Calculated properties

Q: What does PBEsol give for CuAl (space group P42/mmc) (remark: doubtful)?
A: The density of states within about 0.2 eV of the Fermi level is 0.259 states/eV per atom.

Q: What does r²SCAN+SOC give for Sr2PtCu3 (space group R-3m)?
A: The density of states within about 0.2 eV of the Fermi level is 0.482 states/eV per atom.